Q: What does r²SCAN+U shifted to the HSE06 gap give for Bi2MgMnO6 (P21/c)?
A: The long-wavelength refractive index is 2.56, the electronic dielectric constant is 6.55, the index of refraction at 589 nm is 2.72, the long-wavelength Δn is 0.071, the Δn(589 nm) is 0.091 and the direct absorption edge (α = 1 μm⁻¹) is 2.77 eV.

Q: What does hybrid DFT (HSE06) give for RbHg(HF2)F4 (P-1)?
A: The calculated bandgap energy is 2.70 eV.

Task: estimate the r²SCAN+SOC result for RbCs3Te2 (P-4m2).
Answer: valence-band spin splitting Δ_v 0.00 meV and conduction-band spin splitting Δ_c 0.00 meV

Task: estimate the DFT (r2SCAN) result for Au2RuLa6 (P21/c).
Answer: Au 5d electron count per atom (filled states) 9.5 and centroid of the occupied Au 5d PDOS (E_F = 0) -5.05 eV

Q: What does DFT (r2SCAN) give for Mg4Ag3Ga4 (C2/m)?
A: The avg. Bader vol. (Mg) is 6.7 Å³, the avg. Bader vol. (Ag) is 26.7 Å³ and the avg. Bader vol. (Ga) is 23.1 Å³.

Q: What does DFT (r2SCAN) give for Pt2Sc (C2/m)?
A: The volume is 16.4 A^3/atom.

Q: What does DFT (r2SCAN) give for Sc2MnNi3 (P63/mmc)?
A: The minimum Ni–Ni interatomic distance is 2.43 angstrom, the Mn–Ni nearest-neighbor distance is 2.47 angstrom and the Sc–Ni nearest-neighbor distance is 2.84 angstrom.

Task: estimate the DFT (r2SCAN) result for Zn4Pb2Ba4B14O31 (P1).
Answer: bulk modulus 57 GPa